DFT results

Task: estimate the DFT-HSE06 result for Si₁₃C (Imm2, no. 44) (remark: doubtful: it includes the strain energy of another functional's geometry).
Answer: enthalpy of formation 0.10 eV/atom

Q: What does DD-PBE0 give for HfSiO₄ (Cmmm, no. 65)?
A: The calculated Eg (direct) is 4.143 eV.

Task: estimate the DFT-PBEsol result for Ta₂IrAl₅ (C2/m, no. 12).
Answer: atomic volume 15.6 Å³ per atom

Task: estimate the PET-OMat-S (machine-learned potential) result for NiCuAl₂ (P4/mmm, no. 123).
Answer: K0 137 GPa

Q: What does DFT-HSE06 give for TiRh (P4/mmm)?
A: The K0 is 215 GPa.

Q: What does DD-RSH-CAM give for K₂CdCl₂Br₂ (I4/mmm, no. 139)?
A: The calculated bandgap is 5.76 eV.

Q: What does DFT-r2SCAN give for CuBeSe₂ (I4̄2d, no. 122) (ε_[110] = +1%, uniaxial)?
A: The average lateral strain is -0.346 %.

Q: What does DFT-r2SCAN give for Mg₅ZnSe₅Te (P3, no. 143)?
A: The atomic volume is 26.7 Å³ per atom.

Q: What does PET-OMat-S (machine-learned potential) give for Cr2NiAu (P4/mmm) (+1.2% uniaxial strain along [110])?
A: The total energy per atom referenced to zero strain is 1.824 meV atom⁻¹ and the uniaxial stress σ (positive in tension) is 3.635 GPa.

Q: What does DFT-PBEsol give for In4GaAsSb4 (Imm2) (+1.6% biaxial strain in the (001) plane)?
A: The mean biaxial stress (tension positive) is 0.934 GPa.

Task: estimate the optPBE-vdW result for Fe₃Zn (R3̄m, no. 166).
Answer: electronic density of states near the Fermi level (within about 0.2 eV) 1.098 states/eV per atom, mean carrier speed at the Fermi energy 2.514 10⁵ m/s, DOS spin polarization near EF 12.24 %, maximum local spin moment 1.650 Bohr magnetons, magnetocrystalline anisotropy energy E_MCA (positive favors an easy axis) -0.047 meV atom⁻¹ and magnetocrystalline anisotropy energy per unit volume (positive values favor an easy axis) -0.656 MJ/m³

Task: estimate the EAM (force field) result for Fe₅Co₂Pt (R3m, no. 160) (+1.5% (0001) biaxial strain).
Answer: total energy per atom referenced to zero strain 6.816 meV atom⁻¹ and mean biaxial stress (tension positive) 6.174 GPa